{"formula": "tetragonal BiAlPAs", "sg": "P-4m2", "case": "cell parameters taken from TlAlPAs", "xc": "r²SCAN", "lowest zone-center optical phonon frequency (negative if imaginary) [cm⁻¹]": -94.48}
{"formula": "triclinic NBrCl", "sg": "P-1", "case": "under biaxial strain of +2.4% in the (100) plane, other dimensions fixed", "xc": "r²SCAN+D3(BJ)", "lowest zone-center optical phonon frequency (negative if imaginary) [cm⁻¹]": 22.86}
{"formula": "CsCl-type TiCo", "case": "biaxially strained by +1% in the (110) plane", "xc": "PBEsol", "lowest zone-center optical phonon frequency (negative if imaginary) [cm⁻¹]": 226.5}
{"formula": "rhombohedral HgSnF6", "sg": "R-3", "case": "cell parameters taken from HgPbF6", "xc": "PBEsol", "lowest zone-center optical phonon frequency (negative if imaginary) [cm⁻¹]": 76.02, "direction-averaged optical dielectric constant": 2.579, "mean long-wavelength refractive index": 1.606, "birefringence Δn (n_e − n_o)": 0.048}
{"formula": "hexagonal BaNiIn", "sg": "P-6m2", "xc": "PET-OMat-S (machine-learned potential)", "lowest zone-center optical phonon frequency (negative if imaginary) [cm⁻¹]": 57.97}
{"formula": "CuAl2-type CuIn2", "sg": "I4/mcm", "xc": "PET-OMat-S (machine-learned potential)", "lowest zone-center optical phonon frequency (negative if imaginary) [cm⁻¹]": 53.31}
{"formula": "ilmenite NiTiO3", "case": "uniaxial [0001] strain of -0.5%", "xc": "r²SCAN", "remark": "not the ground state", "lowest zone-center optical phonon frequency (negative if imaginary) [cm⁻¹]": 196.0}
{"formula": "anatase HfO2", "case": "uniaxial [001] strain of -1%", "xc": "PBEsol", "lowest zone-center optical phonon frequency (negative if imaginary) [cm⁻¹]": 116.9, "mean κ_lat (T = 300 K) [W/m·K]": 17.74, "in-plane (⊥ c) lattice thermal conductivity at 300 K [W/m·K]": 21.96, "c-axis κ_lat at 300 K [W/m·K]": 9.291, "isotropic average of the lattice thermal conductivity tensor at 300 K in the absence of isotopic disorder [W/m·K]": 17.81, "experiment": "unstrained HfO2 (monoclinic, P21/c): thermal conductivity 1.14 W/(m K); unstrained HfO2 (phase not stated): thermal conductivity 1.14 W/(m K) (298 to 698 K), thermal conductivity 1.73 W/(m K) (ceramic)"}
{"formula": "trigonal Mo3SSe5", "sg": "P3m1", "xc": "r²SCAN+rVV10", "lowest zone-center optical phonon frequency (negative if imaginary) [cm⁻¹]": 18.00}
{"formula": "tetragonal GeNb2GaSb2", "sg": "P-4m2", "xc": "PET-OMat-S (machine-learned potential)", "lowest zone-center optical phonon frequency (negative if imaginary) [cm⁻¹]": 90.97}
{"formula": "epsilon-InSe", "case": "uniaxial [0001] strain of +1.6%", "xc": "PET-OMAD-S+D3(BJ) (machine-learned potential)", "lowest zone-center optical phonon frequency (negative if imaginary) [cm⁻¹]": 21.29}
{"formula": "BaMnO2", "sg": "Cmcm", "case": "on the lattice of BaCuO2", "xc": "PBEsol", "lowest zone-center optical phonon frequency (negative if imaginary) [cm⁻¹]": 64.56}